When the ($\mathrm{P_{Ge}}$ + $\mathrm{P_{Ge}}$) complex in diamond-cubic germanium (at the measured lattice, charge 0, atom: P with 3 Ge at 2.33 to 2.35 Å and 1 P at 2.91 Å, part of the defect) is calculated with HSE06 ΔSCF on r²SCAN geometries (remark: such values missed their lab check, which had only other elements; one k-point can split like atoms by about 0.3 eV), the core-level P 2p binding-energy shift (relative to P on Ge's site at charge +1) is -1.41 eV.
When the gas-phase reaction NiCl$_{2}$ + N$_{2}$H$_{4}$ → Ni(NH$_{2}$NH)Cl + HCl is calculated with collision-limit rate theory on PW6B95-D3(BJ)//ωB97X-D3(BJ) (remark: the same calculation in ωB97M-V missed its lab check on rates; no saddle was found, and the real rate may be far lower; a ground state's spin is unsure; the pair may be trapped as a complex), the log10 of an upper bound on the rate constant in cm³ molecule⁻¹ s⁻¹ (100 °C, high-pressure limit) is -15.7, the log10 of an upper bound on the rate constant in cm³ molecule⁻¹ s⁻¹ (200 °C, high-pressure limit) is -14.1, the log10 of an upper bound on the rate constant in cm³ molecule⁻¹ s⁻¹ (300 °C, high-pressure limit) is -13.1 and the log10 of an upper bound on the rate constant in cm³ molecule⁻¹ s⁻¹ (400 °C, high-pressure limit) is -12.4.
When an N atom (in C6H16HfN2; bonded to 2 C and Hf; one of 2 alike) of the adsorbed product of the step O-H* + O-Hf(NEtMe)3* → (O)2Hf(NEtMe)2* + HNEtMe (earlier: Hf(NEtMe)4 binds at O-H and loses NEtMe as HNEtMe) on SiO$_{2}$(101) (α-cristobalite, single SiOH: 4.9 nm⁻²) (θ = 0.61 nm⁻²) is calculated with PBEsol ΔSCF on r²SCAN+rVV10 geometries (remark: its lab check passed, but had no case like this; the product may have lower forms), the core-level N 1s binding energy (from the vacuum level of the adsorbate-free surface, calibrated to one measured line) is 403.54 eV.
When wurtzite GaN with 33.3% In on the cation sublattice (film orientation (0001), +1% biaxial strain, Ga$_{32}$In$_{16}$N$_{48}$ simulation cell, one quasi-random structure) is calculated with GGA-PBEsol (remark: not checked against measurements), the longitudinal sound speed along c at open circuit is 6.89 km/s.
We ran r²SCAN on substitutional Rh on the Cu site in amorphous Cu$_{50}$Ta$_{50}$ (mean of the per-site values) (remark: not checked against measurements; a learned potential made the glass; only 2 sites gave a value) and found that its substitution energy (against bulk Rh and bulk Cu) is -1.11 eV.
When AlMe2F adsorbed on hydroxylated α-Al2O3(0001), with 15.3 bridging OH per nm² (coverage 0.73 per nm², intact) is calculated with r²SCAN+rVV10, the deformation energy of the surface is 0.50 eV, the deformation energy of the adsorbate is 0.69 eV, the interaction energy of the deformed adsorbate and surface is -3.25 eV and the nonlocal dispersion term of the adsorption energy is -0.33 eV.
When a hydroxyl's O at interstitial H (charge -1; with two electrons trapped on metals) in amorphous In-Ga-Zn oxide (In:Ga:Zn = 1:3:6) is calculated with LAK ΔSCF on r²SCAN geometries (remark: a learned potential made the glass; without the cell's charged background, about 0.2 eV higher per unit of positive charge; some sites may ionize in a larger cell; some sites include a lasting rearrangement of the glass; most sites are probably less stable than at charge +1), the core-level O 1s binding-energy shift (relative to its element's mean in the defect-free film, mean over 16 sites) is 1.23 eV, the core-level O 1s binding-energy shift (relative to its element's mean in the defect-free film, lowest of 16 sites) is 0.04 eV, the core-level O 1s binding-energy shift (relative to its element's mean in the defect-free film, highest of 16 sites) is 2.24 eV, the core-level O 1s binding-energy shift (relative to its element's mean in the defect-free film, mean over the 6 sites where it's bonded to 1 Ga and 2 Zn) is 1.52 eV and the core-level O 1s binding-energy shift (relative to its element's mean in the defect-free film, mean over the 3 sites where it's bonded to 2 Zn) is 0.65 eV.
When the ($\mathrm{O_{i}}$ + $\mathrm{S_{O}}$) complex in m-hafnia (charge -2, on the O site with 3 Hf at 2.04 to 2.14 Å, atom: Hf with 6 O at 2.11 to 2.19 Å and 1 S at 2.42 Å, 2.3 Å from the defect) is calculated with HSE06 ΔSCF on r²SCAN geometries (remark: such values missed their lab check, which had only other elements; the frozen core may make Hf's shifts 10 to 20% too large), the core-level Hf 4f binding-energy shift (relative to the perfect crystal) is -0.53 eV.
When wurtzite Al$_{0.75}$Sc$_{0.25}$N with 8.33% La on the cation sublattice (stress-free, one Al$_{32}$Sc$_{12}$La$_{4}$N$_{48}$ SQS, homogeneous ferroelectric reversal along the path through the layered-hexagonal nonpolar reference) is calculated with HSE06 on r²SCAN+rVV10 geometries, the calculated band gap (at the transition state) is 2.7 eV.
We ran ωB97M-V//ωB97X-D3(BJ) on the gas-phase dissociation SiPhF3⁺ → SiF3⁺ + Ph (remark: not checked against measurements) and found that its dissociation energy at 0 K is 4.34 eV.
We ran ωB97M-V/SMD//B3LYP-D4 with 12 explicit outer waters on the aqueous equilibrium [In(H2O)6]³⁺ + SO3²⁻ ⇌ [In(SO3)(H2O)5]⁺ + H2O (ligand, in any protonation state: sulfite) (remark: this method missed its lab check; the method's mean absolute error on like measurements is 1.8 log units) and found that its log10 of the binding constant at 25 °C is 8.7 and its standard Gibbs energy of reaction at 25 °C is -49.8 kJ/mol.
When gaseous AsCl2(OtBu) (name: (tert-butoxy)dichloroarsine) is calculated with ωB97M-V//ωB97X-D3(BJ) (remark: not checked against measurements), the vertical ionization energy is 10.25 eV, the adiabatic electron affinity is 1.46 eV and the anion vertical detachment energy is 3.40 eV.
We ran HSE06 (relaxed in HSE06) + transition-state theory with r²SCAN prefactors on interstitial H in amorphous InGaZnO$_{4}$ (cooling rate of 270 × 10¹² K/s) (168-atom supercell, sample 1) (remark: a learned potential made the glass; the activation energy is too high, to judge by measurements) and found that its activation energy of the defect's diffusivity (charge +1, 100 to 400 °C) is 1.35 eV and its log10 of the diffusivity's Arrhenius prefactor in cm²/s (charge +1, 100 to 400 °C) is -0.8.
When gaseous B(CF3)2 (name: bis(trifluoromethyl)boron) is calculated with binary-encounter-Bethe (BEB) theory on Hartree-Fock orbitals with an ωB97M-V threshold (remark: not checked against measurements), the electron-impact ionization rate coefficient (Maxwellian electrons, kT = 2 eV) is 5e-17 m³/s, the electron-impact ionization rate coefficient (Maxwellian electrons, kT = 3 eV) is 4.8e-16 m³/s, the electron-impact ionization rate coefficient (Maxwellian electrons, kT = 5 eV) is 4.3e-15 m³/s and the electron-impact ionization rate coefficient (Maxwellian electrons, kT = 10 eV) is 3.5e-14 m³/s.
We ran transition-state theory on rev-vdW-DF2//r²SCAN+rVV10 on the reaction MoO2Cl2 → MoO2Cl* + Cl* at a full inhibitor layer of acetic acid (bound by AcOH → C2H3O2* + H*; 3.2 per nm²), less one molecule per cell, on clean (001) surface of C54-TiSi$_{2}$ (10 Pa gas pressure, 1.57 nm² cell) (remark: not checked against measurements; its electronic state is in doubt; the product can fall back, so it assumes a further step that takes 1 s; the slab has a lower form; with estimated vibrations) and found that its log10 of the net rate per site in s⁻¹, ignoring competing reactions (250 °C) is 3.2, its log10 of the net rate per site in s⁻¹, ignoring competing reactions (400 °C) is 2.5 and its log10 of the net rate per site in s⁻¹, ignoring competing reactions (550 °C) is 2.0.
When gaseous BMe(NEtMe) (name: (ethylmethylamido)(methyl)boron) is calculated with binary-encounter-Bethe (BEB) theory on Hartree-Fock orbitals with an ωB97M-V threshold (remark: not checked against measurements), the peak total electron-impact ionization cross section is 15.2 Å² and the electron energy at the peak of the ionization cross section is 74 eV.
We ran PBEsol on HSE06 geometries on the ($\mathrm{v_{In}}$ + $\mathrm{Mg_{In}}$) complex in bixbyite indium(III) oxide (charge -1, spin 1/2, on the In site with 6 O at a mean 2.18 Å and the In site with 6 O at a mean 2.19 Å, about C1 symmetry, nucleus: In with 6 O at 2.09 to 2.49 Å, 3.33 Å from the atom with the most spin) (remark: the isotropic part lacks core polarization) and found that its isotropic ¹¹⁵In hyperfine coupling a is -34.3 MHz and its axial ¹¹⁵In hyperfine coupling b (A∥ = a + 2b) is 1.18 MHz.
When one Na atom on free-standing monolayer 1H-MoS2 with a vacancy of one Mo and three of its S neighbours (cut from the upper face) (where it lands from above, in a periodic sheet of 77 atoms) is calculated with HSE06+rVV10 on r²SCAN+rVV10 geometries, the highest filled level relative to the vacuum (on the atom's side) is -5.43 eV and the lowest empty level relative to the vacuum (on the atom's side) is -4.46 eV.
When atomically adsorbed hydrogen on the Si termination of tetragonal MoSi$_{2}$(112) after preadsorption of 12.1 Si atoms per nm² (1.24 nm² surface supercell) is calculated with rev-vdW-DF2 (remark: this method missed its lab check on clean surfaces; the surface itself rearranges; the layer rearranges into a lower form than its reference), the formation energy (against H2(g)) is -0.58 eV and the change in adsorption energy from the clean surface (positive if weaker) is -0.06 eV.
When tetragonal V$_{3}$B$_{2}$ [P4/mbm, no. 127] is calculated with rev-vdW-DF2 (remark: not checked against measurements), the energy of formation is -0.7 eV/atom. In experiments on V3B2 (P4/mbm), the formation enthalpy is -303.76 kJ/mol (298 K).
When Ni at the Cu/TiN coincidence phase boundary with (111) planes facing each other and Ti-terminated TiN (one solute per 0.66 nm² of interface, lattice-matched at 4:3 surface cells with a 30° twist, mismatch strain of -2.4% and -2.4% taken up by TiN) is calculated with r²SCAN (remark: not checked against measurements; an idealized interface, with no sites tried inside the TiN; the conductor would break within itself first), the free-surface segregation energy from a substitutional site in bulk Cu (negative if bound) (solute on the TiN fracture surface) is 0.25 eV.
When the gas-phase dissociative ionization e⁻ + TaCpCl4 → TaCpCl3⁺ + Cl + 2 e⁻ is calculated with B2GP-PLYP-D3(BJ)//ωB97X-D3(BJ) (remark: not checked against measurements), the thermochemical threshold energy at 0 K is 9.66 eV.
We ran PBE0-D3(BJ)//ωB97X-D3(BJ) on gaseous CI (name: iodomethylidyne radical) and found that its adiabatic ionization energy is 8.72 eV.
We ran r²SCAN-D4//ωB97X-D3(BJ) on an intermediate of the gas-phase ligand exchange Pt(MeCp)(CH3)3 + AlH3 → PtH(CH3)3 + AlH2(MeCp) (singlet state, old and new bonds both present) (remark: not checked against measurements) and found that its enthalpy at 298 K relative to the separated reactants is -146.1 kJ/mol.
We ran r²SCAN+rVV10 on Cl adsorbed on clean Pt(111), coverage 11.2 nm⁻² (surface unit cell of 0.80 nm²) (remark: a rebuilt layer, which a real surface needn't reach; r2SCAN+rVV10's magnetism here may be an artefact) and found that its mean Bader charge before the modification (lifted surface Pt bonded to 4 Cl of the added atoms) is -0.06 e and its mean Bader charge after the modification (lifted surface Pt bonded to 4 Cl of the added atoms) is 0.74 e.
When the Cr–Kr pair (neutral atoms, isolated) (lowest state found, E(AB) − E(A) − E(B)) is calculated with scalar-relativistic r²SCAN (remark: not checked against measurements), the interaction energy (1.2 Å apart) is 54.03 eV, the interaction energy (1.3 Å apart) is 36.38 eV, the interaction energy (1.4 Å apart) is 24.75 eV, the interaction energy (1.5 Å apart) is 16.95 eV, the interaction energy (1.6 Å apart) is 11.68 eV and the interaction energy (1.8 Å apart) is 5.718 eV.
We ran r²SCAN+rVV10 on a single Ru adatom on the Cu(111) surface whose outermost layer is one-quarter Pb (remark: the adatom is metastable, as it's lower once it enters or rearranges the surface; functionals disagree on its spin; the added element's arrangement is assumed) and found that its distance to the nearest Cu atom (at its lowest site) is 2.47 Å, its height above the clean surface's outermost atom (at its lowest site) is 0.87 Å, its Bader charge (at its lowest site) is -0.15 e and its magnitude of its Hirshfeld spin moment (at its lowest site) is 1.71 μB.
When O on F's site next to O on F's site in CaF2 [Fm-3m] (charge 0, atom: O with 1 O at 1.54 Å and 4 Ca at 2.26 to 2.66 Å, part of the defect) is calculated with HSE06 ΔSCF on r²SCAN geometries (remark: such values missed their lab check), the core-level O 1s binding-energy shift (relative to O on F's site at charge -1) is 4.04 eV.
We ran r²SCAN+rVV10 on wurtzite AlN with 20.8% B on the cation sublattice (zero external stress, single Al$_{38}$B$_{10}$N$_{48}$ SQS cell, lowest-lying free (unconstrained) switching path found, 48-f.u. cell) (remark: not checked against measurements) and found that its switching barrier is 87.9 meV per formula unit.
When one He atom in amorphous GeS2 (at one cell's lowest site, centred 3.34 Å from the nearest atom of the undisturbed glass, closest contact He to Ge 3.36 Å) is calculated with rev-vdW-DF2 on r²SCAN+rVV10 geometries (remark: not checked against measurements; a learned potential made the glass), the solution energy (from the free gas, negative if bound) is -0.03 eV.
We ran HSE06 on r²SCAN+rVV10 geometries on charge-compensated W-doped polar orthorhombic HfO$_{2}$ (Pca2_1) with W on 6.25% and vacancies on 3.12% of the cation sites (fully relaxed, single Hf$_{29}$W$_{2}$O$_{64}$ SQS) (remark: not checked against measurements) and found that its calculated band gap (counting any defect levels) is 3.8 eV.
When the gas-phase ion-pair dissociation e⁻ + CrOF → CrF⁺ + O⁻ + e⁻ is calculated with ωB97M-V//ωB97X-D3(BJ) (remark: not checked against measurements; unsure, as CCSD(T) disagrees), the thermochemical threshold energy at 0 K is 11.35 eV.